DFT results

## gas-phase DEA channel Cr(CO)₅(OH₂) + e⁻ → Cr(CO)₅⁻ + H₂O
r²SCAN-D4//ωB97X-D3(BJ) results
remark: not checked against measurements
thermochemical threshold energy at 0 K: -1.59 eV

## bare (110) face of InP, C atom (in CH3O; bonded to 3 H and O) of the adsorbed product of the step MeOH → OMe* + H* (MeOH dissociates at a bond to H), at a coverage of 0.68/nm²
r²SCAN ΔSCF on r²SCAN+rVV10 geometries results
remark: its lab check passed, but had no case like this; the product may have lower forms
core-level C 1s binding energy (from the vacuum level of the adsorbate-free surface, calibrated to one measured line): 289.98 eV

## clean amorphous Al₂O₃ surface, surface Al atom (bonded to 3 O, and to F of the adsorbate; 0.2 Å below the adsorbate-free surface's top heavy atom) beside reacted WF6 (split into F5W (on Al and O) and F (on Al)), at a coverage of 0.90/nm²
r²SCAN+rVV10 results
remark: one small patch, and a learned potential made the glass; other products may be lower
shortest bond length Al-O: 1.66 Å
longest bond length Al-O: 1.77 Å
bond length Al-F (to the adsorbate): 1.78 Å

## BAs (space group F4̄3m), Si on B's site at the As core of the 30° Shockley partial, Burgers vector 1/6⟨112⟩, line along ⟨110⟩, glide plane (111), core structure: glide set, with its core atoms paired along the line, one defect per 13.5 Å of line
r2SCAN results
distance from Si to its nearest atom (in the bulk, charge +1): 2.28 Å
Löwdin charge of Si (in the bulk, charge +1): 0.28 e

## CdTe (space group F4̄3m), cleavage on the (100) plane, interlayer spacing 1.64 Å at the cut, Te termination on one face and Cd on the other
r2SCAN results
density of broken bonds: 9.3 per nm²
longitudinal elastic stiffness along the plane's normal: 52 GPa

## HF₂⁻-mediated Nb–O bond scission in the Nb₂O₅ model cluster NbO(OH)₂-ONbO(OH)₂ in water, plus 3 explicit H2O, etchant conc. 1 M, route beginning with attachment of the incoming group to the metal
PBE0-D3(BJ)/SMD//B3LYP-D4 results
remark: this method missed its lab check; the change with temperature is unreliable; rough, as its top isn't a saddle; the metal has fewer neighbors than in many solids, so may react far more easily than its film; the metal may hold too few waters; ωB97M-V's barriers on metals are below measured ones; forms with a further bridge, which can be much lower, were left out
log10 of the Eyring rate per bond in s⁻¹ (80 °C, 1 mol/L of etchant): 6.1

## Ru (space group Fm3̄m), isobaric, 4 GPa hydrostatic pressure
RPBE results
lattice constant a: 3.812 Å

## a free-standing (001) film of 6 cation layers cut from polar orthorhombic (Pca21) Hf0.5Zr0.5O2, polar axis c, Hf and Zr in alternate planes, 1×2 cell, with 2 × (OH⁻ added on the positive face and H⁺ added on the negative face), doped with 2 Nd for Hf and 1 O vacancy per 53 Å² cell, dopants in the outermost cation layer at the polarization's positive face
r²SCAN+rVV10 results
remark: not checked against measurements; includes a lasting rearrangement of the host
mean effective coordination number of Nd: 6.25
mean bond length of Nd: 2.418 Å
mean Bader charge of Nd: 2.19 e
shortest distance from Nd to Nd: 3.64 Å
shortest distance from Nd to O vacancy: 2.04 Å
mean change in the bond vectors far from the dopants: 0.01 Å